With r2SCAN, we obtain for tetragonal Bi2SF4 (P42/mnm) an absolute value of the nuclear quadrupole coupling constant of sulfur of 2.58 MHz, a max. NQR freq. (S) of 1.29 MHz, an electric field gradient Vzz at F of -7.15 ×10²¹ V/m² and an EFG asymmetry (F) of 0.29. Calculations on orthorhombic Ti6InBi (Amm2) with r2SCAN yield an absolute value of the nuclear quadrupole coupling constant of bismuth of 72.9 MHz and a max. NQR freq. (Bi) of 12.2 MHz. Calculations on Mn2CoRh9 (P4/mmm) with r2SCAN yield an absolute value of the nuclear quadrupole coupling constant of cobalt of 35.2 MHz and a max. NQR freq. (Co) of 7.54 MHz. With r2SCAN+rVV10, we obtain for C8HN4O2Rb (P21/c) an absolute value of the nuclear quadrupole coupling constant of hydrogen of 0.232 MHz and a max. NQR freq. (H) of 0.181 MHz. Calculations on orthorhombic perovskite scandium aluminate with r2SCAN yield an absolute value of the nuclear quadrupole coupling constant of aluminum of 2.21 MHz and a max. NQR freq. (Al) of 0.639 MHz. Calculations on orthorhombic KSr2NpO5 (Immm) with r2SCAN+U yield an absolute value of the nuclear quadrupole coupling constant of strontium of 48.1 MHz and a max. NQR freq. (Sr) of 7.72 MHz. Calculations on LaMg2SnN (P4/mmm) with r2SCAN yield an absolute value of the nuclear quadrupole coupling constant of nitrogen of 3.15 MHz and a max. NQR freq. (N) of 2.37 MHz. Calculations on Mg2MnGaN4 (Pmn21) with r2SCAN yield an absolute value of the nuclear quadrupole coupling constant of manganese of 26.9 MHz, a max. NQR freq. (Mn) of 8.07 MHz, an electric field gradient Vzz at Ga of 2.12 ×10²¹ V/m², an EFG asymmetry (Ga) of 0.40, an absolute value of the nuclear quadrupole coupling constant of gallium of 8.76 MHz and a max. NQR freq. (Ga) of 4.49 MHz. Calculations on hexagonal ZrMn6Sn6 (P6/mmm) with r2SCAN yield an absolute value of the nuclear quadrupole coupling constant of manganese of 26.7 MHz and a max. NQR freq. (Mn) of 7.86 MHz. With r2SCAN, we obtain for trigonal Sc3Au4Zn2In2 (P-3m1) an absolute value of the nuclear quadrupole coupling constant of indium of 21.8 MHz and a max. NQR freq. (In) of 3.63 MHz. With r2SCAN, we obtain for orthorhombic Sr2BeHfS5 (Cmc21) an absolute value of the nuclear quadrupole coupling constant of hafnium of 1558 MHz and a max. NQR freq. (Hf) of 332 MHz. With r2SCAN, we obtain for rhombohedral Ba2Pd6ZnB (R-3m) an absolute value of the nuclear quadrupole coupling constant of palladium of 127 MHz, a max. NQR freq. (Pd) of 37.0 MHz, an electric field gradient Vzz at Zn of -9.27 ×10²¹ V/m², an EFG asymmetry (Zn) of 0.00, an absolute value of the nuclear quadrupole coupling constant of zinc of 27.3 MHz and a max. NQR freq. (Zn) of 8.20 MHz.